[r²SCAN+rVV10] UThBa2S6 in P21/c: N_v at 300 K = 6.1e+20 cm^-3, ΔE to next VB (same spin) = 0.00 eV, separation of the valence-band edges of the two spin channels = 1.40 eV